HSE06 with spin-orbit coupling where it matters, at 300 K gives Tl<sub>2</sub>HgSnSe<sub>4</sub> in I-42m a density-of-states mass of the holes in HSE06 of 0.54 mₑ.

HSE06 with spin-orbit coupling where it matters, at 300 K predicts that Cu<sub>2</sub>CdSnTe<sub>4</sub> in I-42m (carriers: holes) has a density-of-states mass of the holes in HSE06 of 0.51 mₑ.

HSE06 with spin-orbit coupling where it matters, at 300 K gives ZnIn<sub>2</sub>SnO<sub>6</sub> in R3 a density-of-states mass of the holes in HSE06 of 12.08 mₑ.

HSE06 with spin-orbit coupling where it matters, at 300 K predicts that InSiS<sub>3</sub> in P-31m has a density-of-states mass of the holes in HSE06 of 3.71 mₑ.

HSE06 with spin-orbit coupling where it matters, at 300 K predicts that In2SnTe in I-42d has a density-of-states mass of the holes in HSE06 of 0.66 mₑ.

HSE06 with spin-orbit coupling where it matters, at 300 K gives Cu<sub>2</sub>ZnSiTe<sub>2</sub>S<sub>2</sub> in C2 (carriers: holes) a density-of-states mass of the holes in HSE06 of 0.61 mₑ.

HSE06 with spin-orbit coupling where it matters, at 300 K gives MgBeSn<sub>2</sub>P<sub>4</sub> in I-4 a density-of-states mass of the holes in HSE06 of 0.65 mₑ.

HSE06 with spin-orbit coupling where it matters, at 300 K gives antifluorite Mg2Ge in Fm-3m a density-of-states mass of the holes in HSE06 of 0.78 mₑ.